Computed values

At the DFT-PBEsol level, the (110) surface of CsKMnH6 (F-43m) (6.0 Å film) shows an ionization potential of 4.99 eV.
According to SCAN, the (100) surface of In3PAs2 (C2) (6.3 Å film) has an ionization potential of 5.12 eV.
At the DFT-PBE level, the (110) facet of AsLiSe2 (C2/m, No. 12) (10.8 Å slab) shows an ionization potential of 5.07 eV.
At the DFT (LDA) level, the (100) facet of HInO2 (Pmn21, No. 31) (6.5 Å slab) shows an ionization potential of 7.03 eV.